Computed values

DFT (PBE) gives CuIn4 in I4/mmm a volume of 24 A^3/atom. DFT (PBE) predicts that a 2D form of MoReTe4 (remark: doubtful) has a formation energy per atom of 0.0 eV atom⁻¹.